Simulation summary

Task: estimate the DFT-r2SCAN result for monoclinic WTe₃O₁₂ (P2) (remark: signs depend on the cell's orientation).
Answer: piezoelectric matrix element e14 (stress-charge form) -0.02 C m⁻², piezoelectric matrix element e16 (stress-charge form) -0.33 C m⁻², piezoelectric matrix element e21 (stress-charge form) -0.01 C m⁻², piezoelectric matrix element e22 (stress-charge form) -0.03 C m⁻², piezoelectric matrix element e23 (stress-charge form) 0.00 C m⁻² and piezoelectric matrix element e25 (stress-charge form) -0.01 C m⁻²

Q: What does DFT-r2SCAN give for orthorhombic SrCa₂WN₄ (Pmn2₁) (remark: signs depend on the cell's orientation)?
A: The piezoelectric matrix element e15 (stress-charge form) is 0.20 C m⁻², the piezoelectric matrix element e24 (stress-charge form) is 0.28 C m⁻², the piezoelectric matrix element e31 (stress-charge form) is 0.59 C m⁻², the piezoelectric matrix element e32 (stress-charge form) is 0.46 C m⁻² and the piezoelectric matrix element e33 (stress-charge form) is -1.32 C m⁻².